Calculated properties

compound  theory  remark  Ta–N distance in the transition state, breaking bond [Å]  transition-state net Bader charge of the adsorbate [e]  ZPE(TS) − ZPE(reactant state) [eV]
the reaction TaNF2* → TaF2* + N* on N-terminated ε-TaN(10-11)  rev-vdW-DF2  the saddle has no imaginary mode on a rigid slab  3.35  -0.92  -0.03